DFT results

HSE06 run on near-interface N vacancy in Si2N2O/Si(001), 3.3 Å into the amorphous Si2N2O from interface 1, at a site bonded to 3 Si (remark: one site in one model; this method missed its lab check) finished: Fermi level above the amorphous Si2N2O VBM at which charge states 0 and -1 have equal formation energy = 2.65 eV, conduction band minimum of amorphous Si2N2O minus the (0/-1) charge transition level = 2.36 eV